Calculated properties

According to r2SCAN, SrNb2O6 [P2_1/c, No. 14] has an electron DOS effective mass of 2.9 m0, a 300 K effective density of conduction-band states NC of 1.3e+20 per cm³, an energy separation to the next conduction band of 0.05 eV, a valence-band hole effective mass of 7.9 m0, an effective hole mass for density of states calculations of 9.6 m0 and an effective density of states in the valence band at 300 K of 7.5e+20 per cm³.
At the r²SCAN+U level, Mn2V3Sb(PO4)6 [P1] shows an electron DOS effective mass of 12 m0, a 300 K effective density of conduction-band states NC of 1.1e+21 per cm³, a separation between the lowest conduction band and the next one of the same spin of 0.12 eV, an energy offset to the CBM of the other spin channel of 0.11 eV, an effective hole mass for density of states calculations of 12 m0 and an effective density of states in the valence band at 300 K of 1e+21 per cm³.